DFT results

At the PET-MAD-S 1.6+D3(BJ) (machine-learned potential) level, Sc2SeS2 (No. 6) shows an enthalpy of formation of -2.16 eV per atom.
According to PET-OMat-S (machine-learned potential), Nb2TaGe6 (No. 21) has an average volume per atom of 16.5 Å3/atom.
At the r2SCAN meta-GGA level, CaKSb (No. 194) shows an average volume per atom of 32.1 Å3/atom.
At the PET-MAD-S 1.6 (machine-learned potential) level, chalcopyrite InCuS2 ((001) plane strained biaxially by +3%, remaining dimensions unchanged) shows a strain energy per atom of 16.12 meV/atom and an average in-plane normal stress (+ tensile, − compressive) of 3.806 GPa.
At the HSE12s level, Sc2PtAg (P4/mmm) shows a c44 of 52.80 GPa, a VRH Poisson's ratio of 0.334, a longitudinal sound velocity vl (polycrystalline) of 4.245 km/s, a transverse sound velocity vt of the polycrystalline aggregate of 2.122 km/s and a θD^el of 265.2 K.
At the r2SCAN+D3(BJ) level, Sc4Se3SCl4 (No. 42) ((001) biaxial strain, ε = -2%) shows a largest S–ligand distance in the first coordination shell of 2.580 Å and a (001) out-of-plane strain of 1.292 %.
At the TASK level, ordered InTe0.5S0.5 (No. 31) shows a mh* (harmonic average over directions) of 0.573 m₀.
At the r2SCAN+D3(BJ)-ATM level, Cs6OTe2 (No. 164) shows an enthalpy of formation of -1.27 eV per atom.
At the SevenNet-l3i5 (machine-learned potential) level, LiNa3Cs2F6 (No. 5) shows an average volume per atom of 17.4 Å3/atom.
According to HSE06 hybrid DFT, HgLi2SiS3Te (No. 8) (remark: without LO-TO splitting) has a highest phonon wavenumber at q = 0 (without LO–TO splitting) of 524 1/cm.
According to DFT (PBEsol), CuRbCs4O2S (No. 123) has an average volume per atom of 33.1 Å3/atom.
According to WC, Ta4GaAlC2 (P-6m2) has a DOS within ~0.2 eV of EF of 0.355 states/eV per atom.